Computed values

We ran DFT-r2SCAN on Au<sub>3</sub>Ga<sub>2</sub>Bi<sub>2</sub> (space group C2/m) and found that its spectral extent of optical hyperbolicity is 0.00 eV and its avg. Im ε<sub>inter</sub> for λ from 800 to 2500 nm is 49.
When Cr2S3 (space group P-31c) is calculated with DFT-r2SCAN, the saturation magnetization is 0.20 T.
We ran DFT-r2SCAN on ordered Ta<sub>0.5</sub>Nb<sub>1.5</sub>Ga (space group Cmmm) and found that its DOS(E<sub>F</sub>) (with SOC) is 0.53 per eV per atom.
We ran DFT-HSE06 on Ac2PuN4 (space group I4/mmm) and found that its computed minimum direct band gap is 0.86 eV.
When Sc3ZnAl (space group Cmcm) is calculated with DFT-r2SCAN, the first-neighbor distance r(Sc–Zn) is 2.90 angstrom and the first-neighbor distance r(Sc–Al) is 2.91 angstrom.
When Sr<sub>3</sub>Pd<sub>8</sub>Pt (space group R-3m) is calculated with DFT-r2SCAN, the interband contribution to ε<sub>2</sub> at 0.5 eV is 64, the interband contribution to ε<sub>2</sub> at 0.75 eV is 38, the interband contribution to ε<sub>2</sub> at 1 eV is 43, the interband contribution to ε<sub>2</sub> at 1.25 eV is 37, the interband contribution to ε<sub>2</sub> at 1.5 eV is 24 and the interband contribution to ε<sub>2</sub> at 2 eV is 19.
When YCuZnGa<sub>2</sub> (space group I-4m2) is calculated with DFT-r2SCAN, the shortest Ga–Ga bond length is 2.44 angstrom, the first-neighbor distance r(Cu–Ga) is 2.46 angstrom, the first-neighbor distance r(Zn–Ga) is 2.46 angstrom and the first-neighbor distance r(Y–Ga) is 3.15 angstrom.
We ran DFT-r2SCAN on Ba<sub>3</sub>InAl<sub>2</sub>O<sub>8</sub> (space group C2/m) and found that its electron effective mass is 7.00 m₀.